formula  space group  system  theory  result
Sc3FeC4  Immm, No. 71  -  PET-OMat-S (machine-learned potential)  enthalpy of formation -0.49 eV/atom
SrMg2As2(11-20) surface  P-3m1, No. 164  17.6 Å thick film  r²SCAN  electron affinity χ 2.62 eV
Cs2SnHg2Te4  C2/m, No. 12  -  r²SCAN  volume per atom 38.8 Å^3/atom
GaAl5P6  P31m, No. 157  germanium atom occupying a phosphorus lattice site (site 2 of 3), substituted fraction x = 1/18  r²SCAN  lattice constant a 6.694 Å; unit-cell edge length c 6.399 Å; average distance from the dopant site to its 4 nearest neighbors 2.438 Å; relative change in volume per atom 0.836 %